Computed values

LDA gives tetragonal CO2 (P42/mnm) a me* of 0.85 m0.
HSE predicts that a sheet of Sn2SeTe (+2% biaxial strain in its plane) has a me* of 0.18 m0.
r²SCAN predicts that NiWO4 (P2/c) (+3% uniaxial strain along [010]) has a me* of 1.09 m0.
r2SCAN+D3(BJ) gives tetragonal AgCdSbS4 (I-4) a me* of 0.29 m0.